baddeleyite-type HfO2, pair made of substitutional Lu on the Hf site and substitutional Lu on the Hf site, M_tot = 0 μ_B at q = 0, M_tot = 1 μ_B at q = -1, metastable state at q = -1 by DFT-HSE06 (remark: one charge is never the lowest (negative U); one vibration describes it poorly; from an extrapolated curve; such values missed their lab check) → Huang–Rhys factor S for relaxation in charge state 0 from the geometry of charge state -1 45
near-interface Si vacancy in HfO2/Si(001), 1.6 Å into the Si from interface 2, the lower (001) face of Si against HfO2, at a site bonded to 4 Si by HISS (remark: one site in one model; one charge is only metastable; a nearby site is lower; a lower state of another sort isn't counted; the defect moves or rebonds away from this site; includes a wider rearrangement of the stack; not converged with the cell's size; the same calculation in HSE06 missed its lab check) → Fermi energy relative to the Si VBM at which charge states +1 and 0 are equally stable 1.85 eV
Nb in place of one Co atom 3.0 Å below the Co/Si-terminated CoSi(100) surface by rev-vdW-DF2 → z(Nb) − z(top atoms of clean surface) -2.59 Å, Nb offset from the lattice site 0.47 Å, shortest Nb–Si distance 2.48 Å, shortest Nb–Co distance 2.53 Å, partial charge on Nb from Bader analysis 0.89 e, largest atomic displacement in the host lattice 0.78 Å
wet-etch step in which HF in water breaks the Ga-As bond of the GaAs cluster model Ga(OH)2(H2O)-AsH2, microsolvated by 4 extra waters, 1 mol/L etchant, metal binds the entering ligand first by PBE0-D3(BJ)/SMD//B3LYP-D4 (remark: this method missed its lab check; the change with temperature is unreliable; the metal has fewer neighbors than in many solids, so may react far more easily than its film; the metal may hold too few waters; ωB97M-V's barriers on metals are below measured ones) → log10 of the per-bond transition state theory rate in s⁻¹ at 80 °C in 1 M etchant 2.3